[r2SCAN+rVV10] Ti3Mn2 (I4/mmm): density = 5.96 g/cm³, energy above competing phases = 21 meV/atom, cohesive energy = 4.43 eV/atom, states at Fermi level = 0.78 per eV per atom
[r2SCAN meta-GGA] Al₆FeCrZrHf₃ (R3m): density = 7.34 g/cm³, energy above competing phases = 7 meV/atom, cohesive energy = 5.00 eV/atom, states at Fermi level = 0.55 per eV per atom
[r2SCAN+rVV10] GeTaWS₇ (Pm): density = 5.18 g/cm³, energy above competing phases = 137 meV/atom, cohesive energy = 4.88 eV/atom, states at Fermi level = 0.16 per eV per atom
[r2SCAN meta-GGA] MnNi₄Be₂Ga intermetallic (P4/nmm): density = 7.59 g/cm³, energy above competing phases = 21 meV/atom, cohesive energy = 4.44 eV/atom, states at Fermi level = 0.35 per eV per atom
[r2SCAN meta-GGA] scandium aluminum oxide (ScAl₃O₆) (Pna2₁): density = 3.75 g/cm³, energy above competing phases = 52 meV/atom, cohesive energy = 6.58 eV/atom
[r2SCAN meta-GGA] TiWFe₃Be intermetallic (P6₃mc): density = 9.39 g/cm³, energy above competing phases = 111 meV/atom, cohesive energy = 5.15 eV/atom, states at Fermi level = 0.75 per eV per atom
[r2SCAN meta-GGA] W4MnSi2 (P21/m): density = 13.87 g/cm³, energy above competing phases = 61 meV/atom, cohesive energy = 6.47 eV/atom, states at Fermi level = 0.37 per eV per atom
[r2SCAN meta-GGA] calcium molybdenum nitride (CaMo₃N₅) (Pma2), spin polarisation off: density = 6.19 g/cm³, cohesive energy = 5.53 eV/atom, states at Fermi level = 0.398 per eV per atom